Simulation summary

Task: estimate the DFT (r2SCAN) result for Mn3O2F4 (space group P42/mnm).
Answer: volume 11.7 Å³ per atom

Task: estimate the AMSET without the carriers' screening of phonons (r²SCAN's bands fitted to HSE06's, with spin-orbit coupling) result for ScInTe<sub>3</sub> (space group R3m) (temperature: 600, bands: hse06, carriers: electrons, doping: 19).
Answer: Seebeck coefficient with 10¹⁹ electrons per cm³ at 600 K by AMSET -397 μV/K, peak power factor with electrons at 600 K by AMSET 17.5 μW/(cm K²), peak power factor with electrons at 600 K by AMSET along the best axis 18.5 μW/(cm K²), ratio of the best axis's peak power factor with electrons at 600 K by AMSET to the worst axis's at that doping 1.2 and peak figure of merit with electrons at 600 K for an assumed lattice 0.72

Task: estimate the DFT (r2SCAN) result for Zn<sub>5</sub>Te<sub>4</sub>Se (space group R3m).
Answer: net magnetic moment 0.00 μB per atom

Task: estimate the DFT (r2SCAN) result for HfRu<sub>3</sub>B (space group Pm-3m).
Answer: volume 13.7 Å³ per atom